* CaNi2Ge2 (space group I4/mmm): DFT (PBEsol) bulk modulus 100 GPa
* double perovskite Ba2CoReO6, transition: Curie: HSE06 fit to orders mean-field Curie temperature by the fit to orders in HSE06 69 K, Curie-Weiss temperature by the fit to orders in HSE06 -104 K, magnon bandwidth by the fit to orders in HSE06 42 meV, spin-wave stiffness by the fit to orders in HSE06 40 meV Å²
* Te4O9 (space group R-3, #148): r2SCAN+rVV10 density 5.98 g/cm³, energy above competing phases -6 meV/atom, cohesive energy 3.84 eV/atom; vs expt.: density 5.9 g/cm³ (single crystal)
* orthorhombic bismuth niobate: r2SCAN meta-GGA shear modulus 35 GPa, Young's modulus 92 GPa